{"formula": "orthorhombic PRbSSe2", "sg": "Immm, orthorhombic", "xc": "hybrid DFT (HSE06)", "lowest ω_opt(Γ) (< 0 if imaginary) [cm⁻¹]": 19.41}
{"formula": "orthorhombic ordered Cd0.25Zn0.75Te", "sg": "Pmm2, orthorhombic", "xc": "hybrid DFT (HSE06)", "calculated electronic band gap [eV]": 1.98}
{"formula": "CuInNO", "sg": "Pmc21", "xc": "DFT-PBEsol", "mean atomic volume [Å³ per atom]": 13.3}
{"formula": "tetragonal RuTi2Zr", "sg": "P4mm, tetragonal", "xc": "PET-OMAD-S (machine-learned potential)", "lowest ω_opt(Γ) (< 0 if imaginary) [cm⁻¹]": 137.3}
{"formula": "infinite-layer LaNiO2", "case": "ε_biax = -1% in the (100) plane", "xc": "MN15-L", "electronic DOS in a window of about ±0.2 eV centered on the Fermi energy [states/eV per atom]": 0.155, "mean Fermi velocity ⟨v_F⟩ [10⁵ m/s]": 5.122, "degree of spin polarisation around E_F [%]": -33.90, "highest spin moment of any atom [μ_B]": 1.089}
{"formula": "Ag8Al", "sg": "I4/mmm", "case": "-3% biaxial strain in the (110) plane", "xc": "r²SCAN+SOC", "remark": "doubtful", "total energy per atom referenced to zero strain [meV per atom]": 10.54}
{"formula": "YAg", "sg": "Cmcm", "xc": "optB88-vdW", "lowest ω_opt(Γ) (< 0 if imaginary) [cm⁻¹]": 85.43}
{"formula": "hexagonal TaC (tantalum carbide)", "sg": "P-62m, hexagonal", "xc": "RPA@r²SCAN", "enthalpy of formation [eV per atom]": -0.18, "experimental value": "TaC (Fm-3m): formation enthalpy = -146.5 kJ/mol (298 K)"}
{"formula": "monoclinic Cu2EuSn2", "sg": "C2/m, monoclinic", "case": "at the lattice parameters of CaCu2Sn2", "xc": "DFT-PBEsol", "nearest-neighbor distance averaged over all atoms [Å]": 2.666, "⟨d_NN⟩ (Eu site, 16-fold coordination) [Å]": 3.419}
{"formula": "triclinic Ag2CdGeS2Se2", "sg": "P1, triclinic", "xc": "MACE-MPA-0 (machine-learned potential)", "enthalpy of formation [eV per atom]": -0.34}
{"formula": "rhombohedral Ag2Cl6PbSr", "sg": "R-3, rhombohedral", "case": "-0.75% [1-100] uniaxial strain", "xc": "hybrid DFT (HSE06)", "calculated minimum direct band gap [eV]": 4.885, "total energy per atom referenced to zero strain [meV per atom]": 0.093, "uniaxial stress (tension positive) [GPa]": -0.135}
{"formula": "rhombohedral FeNaS3", "sg": "R-3, rhombohedral", "case": "ε_biax = +2% in the (0001) plane", "xc": "N12-SX", "calculated electronic band gap [eV]": 0.00}
{"formula": "LaYIr4", "sg": "F-43m", "xc": "DFT-PBEsol", "lowest ω_opt(Γ) (< 0 if imaginary) [cm⁻¹]": 55.00}
{"formula": "trigonal Hf3NbS8", "sg": "P-3m1, trigonal", "xc": "rVV10", "mean atomic volume [Å³ per atom]": 21.9}
{"formula": "NaCeS2", "sg": "R-3m", "xc": "DFT-PBEsol", "highest spin moment of any atom [μ_B]": 0.885}
{"formula": "Mg2ZnS3", "sg": "Cc", "xc": "hybrid DFT (HSE06)", "lowest ω_opt(Γ) (< 0 if imaginary) [cm⁻¹]": 78.75}